We ran r²SCAN on BiCu$_6$Pd$_{12}$ (space group R-3, no. 148) and found that its electronic DOS at the Fermi energy is 0.62 per eV per atom.

When CaTcO4Br (space group C2/m) is calculated with r²SCAN, the CBM effective mass is 5.10 mₑ.

When Ir$_2$Y$_2$Si$_2$C (space group C2/m, no. 12) is calculated with r²SCAN, the reflectance trough wavelength is 580 nm and the minimum reflectance of the dip is 38 %.

We ran r²SCAN on CaSr$_2$BN$_3$ (space group P4/mmm, no. 123) and found that its m$_h$* (ab plane) is 0.58 mₑ.

When Fe7Sn8 (space group P2/m) is calculated with r²SCAN, the C$_{46}$ is -9.8 GPa.

We ran r2SCAN shifted to the HSE06 gap + SOC on C$_4$H$_{14}$Br$_4$N$_2$Pb (space group P-1, no. 2) and found that its n(589 nm) nearly ⊥ ab is 1.95, its refractive index at 589 nm for light polarized at 30° to a is 2.02 and its refractive index at 589 nm in a direction 30° from the b axis is 2.03.

When Sr2Cu4As3P (space group P-4m2) is calculated with r²SCAN, the free-carrier plasma energy without interband screening is 4.52 eV, the minimum unscreened plasma energy over polarizations is 2.36 eV, the lowest plasmon excitation energy is 14.90 eV, the solar absorptance at zero transmittance is 49 %, the VLT (10 nm film) is 60 % and the spectral width of the hyperbolic regime is 0.26 eV.

We ran r²SCAN on Zn2PbAs2 (space group P-3m1) and found that its real part ε$_1$ of the complex permittivity for 633 nm light is 26 and its Im(ε) at 633 nm is 29.

When C$_{10}$H$_{22}$CoN$_4$O$_{16}$P$_4$ (space group P-1, no. 2) is calculated with r2SCAN+U+rVV10, the V$_{zz}$(Co) is 9.92 ×10²¹ V/m², the η$_Q$(Co) is 0.46, the Co NQCC (absolute value) is 101 MHz and the highest pure quadrupole resonance frequency of cobalt is 21.1 MHz.

When Ni$_2$Ca$_2$Ge (space group Fdd2, no. 43) is calculated with r²SCAN, the Ca 3d partial density of states at the Fermi level per eV per Ca atom is 0.24, the Ni 3d partial density of states at the Fermi level per eV per Ni atom is 0.29, the Ge 4s partial density of states at the Fermi level per eV per Ge atom is 0.025 and the Ge 4p partial density of states at the Fermi level per eV per Ge atom is 0.30.

We ran r²SCAN on YHfIn (space group P4/nmm) and found that its total magnetic moment per atom is 0.0 μB per atom.

When InHg$_4$Br (space group P-1, no. 2) is calculated with r²SCAN, the 400–700 nm absorption cross section per volume of a sphere in water in the small-particle limit is 14 μm²/μm³ and the 700–1350 nm absorption cross section per volume of a sphere in water in the small-particle limit is 3.4 μm²/μm³.

When Sn$_2$Al$_2$Ca (space group P-3m1, no. 164) is calculated with r²SCAN, the shortest Al–Sn bond length is 2.74 Å and the shortest Ca–Sn bond length is 3.22 Å.

When In$_2$Pd$_9$Cr (space group P4/mmm, no. 123) is calculated with r²SCAN, the V$_{zz}$(Cr) is 1.11 ×10²¹ V/m², the η$_Q$(Cr) is 0.00, the Cr NQCC (absolute value) is 4.01 MHz, the highest pure quadrupole resonance frequency of chromium is 2.01 MHz, the V$_{zz}$(In) is 0.26 ×10²¹ V/m² and the η$_Q$(In) is 0.00.

We ran r2SCAN+rVV10 on Cd$_2$Ba$_2$Sb$_3$ (space group C2/m, no. 12) and found that its d$_{NN}$(Sb–Sb) is 2.84 Å, its shortest Cd–Sb bond length is 2.89 Å and its shortest Ba–Sb bond length is 3.45 Å.

When AlIn$_2$RhSc$_3$Ge$_2$ (space group Amm2, no. 38) is calculated with r²SCAN, the average atomic basin volume of scandium from Bader analysis is 12.1 Å^3, the average atomic basin volume of rhodium from Bader analysis is 26.4 Å^3, the average atomic basin volume of indium from Bader analysis is 21.5 Å^3, the average atomic basin volume of aluminum from Bader analysis is 8.9 Å^3 and the average atomic basin volume of germanium from Bader analysis is 27.9 Å^3.

We ran r²SCAN on NbVGe4 (space group C2/m) and found that its ε$_2$ at 3 eV excluding the intraband (Drude) term is 23 and its ε$_2$ at 5 eV excluding the intraband (Drude) term is 17.

When ZnPtPdLa (space group R3m, no. 160) is calculated with r²SCAN, the free-carrier plasma energy without interband screening is 4.38 eV, the minimum unscreened plasma energy over polarizations is 3.29 eV, the lowest plasmon excitation energy is 8.89 eV, the negative of the ratio of the real to the imaginary part of the permittivity at 633 nm is 0.43, the solar absorptance at zero transmittance is 41 % and the VLT (10 nm film) is 36 %.

When NiCo$_4$ (space group I4/m, no. 87) is calculated with r²SCAN, the logarithmic volume derivative of the magnetic moment is 0.53 and the bulk modulus B is 213 GPa.

When AgRh$_2$Ba$_6$ (space group P-31m, no. 162) is calculated with r²SCAN, the shortest Ba–Rh bond length is 3.06 Å and the shortest Ba–Ag bond length is 3.46 Å.

We ran r²SCAN on CaNiSi3 (space group Cmmm) and found that its volume is 17 A^3/atom.

We ran r²SCAN on PtNbTi$_2$ (space group Ama2, no. 40) and found that its shortest Ti–Nb bond length is 2.52 Å, its d$_{NN}$(Ti–Ti) is 2.56 Å and its shortest Ti–Pt bond length is 2.81 Å.

We ran r²SCAN on Ru$_3$Ni$_3$Nb$_2$ (space group Pmmm, no. 47) and found that its C$_{44}$ is 164 GPa, its C$_{55}$ is 154 GPa and its C$_{66}$ is 160 GPa.

When TcLi$_2$Na$_3$O$_6$ (space group C2/m, no. 12) is calculated with r²SCAN, the average atomic basin volume of sodium from Bader analysis is 7.5 Å^3, the average atomic basin volume of lithium from Bader analysis is 3.0 Å^3, the average atomic basin volume of technetium from Bader analysis is 8.3 Å^3 and the average atomic basin volume of oxygen from Bader analysis is 14.4 Å^3.